Task: estimate the r²SCAN result for an In atom (with a share of the trapped electrons; neighbours O at 2.19, 2.21, 2.22, 2.34 and 2.52 Å; nearest metal In at 2.66 Å; 4.64 Å from the defect) at an O vacancy holding one H (charge -1; as H on metal; the missing O was bonded to 1 In, 1 Ga and 1 Zn; nearest metals Zn at 1.5 Å, Ga at 2.0 Å, In at 2.8 Å, In at 3.2 Å and Ga at 3.3 Å) in amorphous InGaZnO4 (cooled at 270 K/ps) (remark: a learned potential made the glass; it may ionize in a larger cell; metals trap two of the electrons, and in HSE06 such forms are almost never as stable as charge +1).
Answer: number of s electrons gained within the atom's sphere on introducing the defect 0.16

Task: estimate the PW6B95-D3(BJ)//ωB97X-D3(BJ) result for the entrance-channel complex of the gas-phase WO2Cl2 + CH3 → WO2Cl + CH3Cl abstraction (multiplicity = 2) (remark: not checked against measurements; strong spin-orbit coupling is left out).
Answer: enthalpy minus the summed enthalpies of the isolated reactants, all at 298 K -8.1 kJ/mol

Q: What does r2SCAN ΔSCF give for Ge(Mg) in MgO (charge 0, atom: Ge with 6 O at 2.23 to 2.24 Å, part of the defect) (remark: such values missed their lab check)?
A: The Ge 2p binding energy minus that of germanium substituting for magnesium in charge state +2 is -2.56 eV, the Ge 2p BE shift due to initial-state effects, relative to the Ge-on-Mg defect at q = +2 is -2.39 eV and the Ge 2p XPS shift due to final-state effects (referenced to germanium substituting for magnesium in the +2 charge state) is -0.17 eV.

Q: What does HSE06 on r2SCAN geometries give for an O atom (neighbours Ga at 1.77 Å (which has 3 O), Ga at 1.86 Å (4 O); 2.76 Å from the defect) at an O vacancy (charge +1; the missing O was bonded to 2 Ga and 1 Zn; nearest metals Ga at 1.9 Å, Zn at 2.0 Å, Ga at 2.2 Å, Ga at 3.7 Å and Zn at 3.9 Å) in amorphous In-Ga-Zn-O (In:Ga:Zn = 1:3:2) (remark: a learned potential made the glass; this form is never the stable one in HSE06)?
A: The s-projected atomic spin population (PAW sphere) is 0.004 electrons and the p-orbital spin population in the atom's PAW sphere is 0.044 electrons.

Task: estimate the transition-state theory on HSE06-D3(BJ)//r2SCAN+rVV10 result for the reaction Mg (adatom) + In (top layer) → Mg (top layer) + In (adatom) (an adatom's exchange into the top layer) on InN(10-10) surface without adsorbates (in-plane supercell area 1.61 nm²) (remark: not checked against measurements).
Answer: lg(k/s⁻¹) at 400 °C 6.7, lg(k/s⁻¹) at 550 °C 7.8 and lg(k/s⁻¹) at 700 °C 8.6

Task: estimate the r2SCAN on r2SCAN+rVV10 geometries result for the reaction Si-H + H2 → Si-H + H2 of one molecule with one Si-H bond in hydrogenated amorphous silicon carbonitride (SiCN:H) with 39% H (modelled as Si36N22C28H54) (at one 1.5 Å bond picked as typical, with the attacked Si bonded to 1 H, 1 N and 2 C, and the leaving H to 1 Si) (remark: not checked against measurements; the glass is a bond-switching model).
Answer: ΔE(free molecule + empty glass → pre-reaction complex) -0.01 eV

Q: What does RPBE//r2SCAN+rVV10 give for the reaction O-H* + O-AlMe2* → (O)2AlMe* + CH4 (later ligand exchange; following O-H* + AlMe3 → O-AlMe2* + CH4; the grafted Al is bonded to one O and one OH of the surface) on hydroxylated (0001) surface of α-Al2O3 with a bridging OH density of 15.3 nm⁻² (in-plane supercell area 1.37 nm²) (remark: r2SCAN+rVV10 missed its lab check on barriers)?
A: The activation energy is 0.77 eV and the barrier for the back reaction of the adsorbed products is 2.26 eV.

Task: estimate the r2SCAN+rVV10 result for the reaction [C4H12NSi]* + Ru(C6H6)(chd) → [C4H12NSi]Ru(C6H6)* + chd (Ru(C6H6)(chd) = (benzene)(1,3-cyclohexadiene)ruthenium) at a full inhibitor layer of bis(dimethylamino)dimethylsilane (bound by SiMe2(NMe2)2 + H* → SiC4H12N* + C2H7N; 0.7 per nm²) on SiOCH, modeled as methylated amorphous SiO2 with 2.8 Si-CH3 and 1.4 OH per nm² (in-plane cell area 1.45 nm²) (remark: not checked against measurements; one patch of a glass that a learned potential made; the slab may have a lower form).
Answer: E(separated products) − E(separated reactants) 2.21 eV

Q: What does RPBE//rev-vdW-DF2 give for the reaction Rh(hfac)(CO)* → Rh(hfac)* + CO* on Rh(111) (hfac: hexafluoroacetylacetonate)?
A: The forward activation barrier from the adsorbed reactant is 0.56 eV.

Task: estimate the a collision-limit estimate on ωB97M(2)//PBE0-D3(BJ) result for the gas-phase reaction MoO(OH)4 → MoO(OH)3 + OH (remark: not checked against measurements).
Answer: common logarithm of an upper bound on the high-pressure-limit rate constant in s⁻¹ at 200 °C -15.0, common logarithm of an upper bound on the high-pressure-limit rate constant in s⁻¹ at 300 °C -9.1 and common logarithm of an upper bound on the high-pressure-limit rate constant in s⁻¹ at 400 °C -5.0

Q: What does r2SCAN-D4/SMD//B3LYP-D4 give for the transformation of NH2OH plus GeH2(GeH3)2 into GeH2(GeH3)(ONH2) plus GeH4 under aqueous conditions (un-ionized molecules at 1 M in pure water, without explicit solvation) (remark: checked against only a few measurements)?
A: The ΔG_rxn at 25 °C is 15.8 kJ/mol.

Q: What does TASK on r2SCAN geometries give for the 4H polytype of SiC (P6₃mc) with aluminum substituted for 6.25% of its carbon atoms (3.0×10²¹ dopants per cm³) (periodically repeated neutral dopants, h site coordinated by 4 Si, r2SCAN lattice constants of the pristine host, site symmetry 3m, no SOC) (remark: not checked against measurements; another form is close in energy, and other methods may prefer it)?
A: The computed mean energy of the second-lowest majority-spin impurity band in the gap (above the valence band edge) is 1.47 eV, the computed bottom of the second-lowest majority-spin impurity band in the gap (above the valence band edge) is 1.03 eV, the computed top of the second-lowest majority-spin impurity band in the gap (above the valence band edge) is 2.91 eV, the filling of the second-lowest majority-spin impurity band in the gap is 97 %, the share on Al of the second-lowest majority-spin impurity band in the gap is 22 % and the projected weight on the aluminum dopant's neighbours of the second-lowest majority-spin impurity band in the band gap is 32 %.

Q: What does r²SCAN give for Ce-substituted Pca2₁ Hf0.5Zr0.5O2, 6.25% of cation sites (zero pressure, single Hf15Zr15Ce2O64 SQS realization, uniform (no nucleation or domain walls) switching through the tetragonal phase) (remark: not checked against measurements)?
A: The energy barrier for polarization reversal is 50.9 meV per formula unit, the E_reversed − E_initial (dopants fixed in place) is 3.0 meV per formula unit and the spontaneous polarization Ps (half the switched charge along c) is 49.5 μC/cm2.

Task: estimate the r2SCAN ΔSCF on HSE06 geometries result for a Si atom (bonded to 4 N at 1.71 to 1.78 Å; 5.9 Å from the defect's centre; 5.0 Å into the amorphous Si3N4 from the interface at the N face (000-1) of Al0.25Ga0.75N) at interstitial H (charge +1; 1.5 Å into the amorphous Si3N4 from the interface at the metal face (0001) of Al0.25Ga0.75N) in a stack of slab of Al0.25Ga0.75N with Si3N4-covered polar faces (remark: atoms' shifts narrowly missed their lab check; one small model of the interface; the frozen core made Si's shifts 12% too large in test molecules).
Answer: Si 2p CLS vs. mean BE inside defect-free a-Si3N4 0.26 eV

Q: What does HSE06-D3(BJ)//r2SCAN+rVV10 with a ωB97M-V cluster correction give for the etch step (*Si)(*SiH)SiF2 → the surface without it + SiF2(g) (SiF2 leaving; once the site has reacted with 1 HF) on Si(110), with one H on each top Si atom (1.25 nm² cell) (remark: r2SCAN+rVV10 missed its lab check on desorption)?
A: The rxn energy (to sep. products) is 1.73 eV and the desorption energy of the gas-phase product is 0.34 eV.

Q: What does detailed balance with unit sticking on r2SCAN+rVV10//rev-vdW-DF2 give for Al(CH3)Cl2 adsorbed on Al/Ni-terminated NiAl(110) (remark: the same calculation in rev-vdW-DF2 missed its lab check on binding energies)?
A: The log10(k_des/s⁻¹) at 200 °C is -0.1, the log10(k_des/s⁻¹) at 300 °C is 2.9 and the log10(k_des/s⁻¹) at 400 °C is 4.9.

Q: What does LAK give for sylvanite (AgAuTe4) (r2SCAN-relaxed structure, b < a < c) (remark: without dispersion, so weakly bound layers or chains may lie too far apart; its Fermi surface is small, so slight doping could change this greatly; it has a gap, or nearly one, in some functional, so may be no metal)?
A: The average Fermi velocity is 2.83 ×10⁵ m/s.

Q: What does PBE0-D4//rev-vdW-DF2 give for solid C6H18SSi2 (SMILES C[Si](C)(C)S[Si](C)(C)C) (molecular crystal, space group C2/c, 2 formula units per primitive cell) (remark: the same calculation in rev-vdW-DF2 missed its lab check on differences between like compounds; melting and decomposition are ignored)?
A: The base-10 logarithm of the vapor pressure in Pa at -25 °C is 1.2, the base-10 logarithm of the vapor pressure in Pa at 25 °C is 3.6, the base-10 logarithm of the vapor pressure in Pa at 75 °C is 5.3 and the subl. temp. (VP = 1 mmHg) is 265 K.

Task: estimate the r2SCAN+rVV10//rev-vdW-DF2 result for the reaction cyclo[CH2CH2CH2CH2CHCH]* → cyclo[CH2CH2CH2CHCHCH]* + H* on N/Ti-terminated TiN(100) (remark: the same calculation in rev-vdW-DF2 missed its lab check).
Answer: forward activation barrier from the adsorbed reactant 1.21 eV and transition-state energy referenced to the vapour-phase reactant 0.41 eV

Q: What does r²SCAN give for the bcc Mo(110)/Mo(110) interface with 12.5 × 10¹⁴ H atoms/cm² between the two sides (lower layer first, close-packed rows parallel) (remark: this method missed its lab check; an idealized interface)?
A: The work of separation for the easiest cleavage plane is 4.20 J/m2.

Q: What does RPBE on r2SCAN+rVV10 geometries give for the MoN(0001)/w-GaN(0001)/MoN(0001) junction in short circuit with N termination of both electrodes (single-domain film of 8 cation layers, abrupt interfaces, NiAs-type MoN coherently strained to the film) (remark: the same calculation in HSE06 missed its lab check; an electrode reconstructed; carriers spilled into the film in r2SCAN+rVV10, so barriers and fields reflect a pinned band edge, not the interface; in GaN, electron barriers came out too high and hole barriers too low)?
A: The Φn (P pointing away from the interface) is -0.82 eV, the conduction-band offset from the electrode Fermi level (P toward the interface) is 1.39 eV, the Schottky barrier for holes ΦBp (P away from the contact) is 2.78 eV and the hole SBH at the interface on the head side of the polarization vector is 0.57 eV.

Task: estimate the r2SCAN+rVV10 result for single Bi atom on free-standing ML 1H-WSe2 with an in-plane Se divacancy, both vacancies in the top face at adjacent sites (at the saddle point for penetration through the sheet).
Answer: sheet deformation energy 7.07 eV

Task: estimate the ωB97M-V/SMD//B3LYP-D4 result for the aqueous oxidation of the Si-Si bond of SiH(SiH3)2-SiH3 (a cluster model of silicon) by H2O2 with H3O⁺ (3 further explicit waters, etchant at 1 mol/L, its parts already together, one-step oxidation) (remark: this method missed its lab check).
Answer: contribution of the gas-phase electronic energy to Δ‡G at T = 25 °C 35.3 kJ/mol, implicit-solvent correction to the activation free energy at 25 °C 56.8 kJ/mol, ΔZPE‡ at 25 °C -2.5 kJ/mol, thermal enthalpy term in the activation free energy at 25 °C 0.5 kJ/mol and entropic barrier −TΔS‡ at 25 °C 52.3 kJ/mol

Q: What does r2SCAN+rVV10 give for adsorbed Si2H6 on a bare monoclinic HfO2 (-111) surface (coverage 0.76 per nm², reacted: split into SiH3 (on O) and SiH3 (on Hf), 1 Si-Si bond opened) (remark: not checked against measurements; other products may be lower)?
A: The reactive adsorption energy relative to the gas-phase molecule (negative = exothermic) is -1.45 eV.